First-principles data

r²SCAN predicts that a Cd substitutional on B in zinc blende BAs has a cadmium Bader net charge at a total defect charge of 0 of 0.32 e and a cadmium Bader net charge at a total defect charge of -1 of 0.29 e.